Computed values

Within ωB97M-V/SMD//B3LYP-D4 with no outer waters and a literature proton hydration energy, the [NiCl2(H2O)4]⁺/⁰ couple in water (remark: this method missed its lab check; the method's mean absolute error on like measurements is 0.49 V; spin-contaminated) is found to have a standard reduction potential vs SHE of 2.33 V.